Computed values

## rhombohedral NiAgCu4Al2 (R3m)
HSE06 hybrid DFT results
remark: doubtful: it includes the strain energy of another functional's geometry
energy of formation: -0.2 eV per atom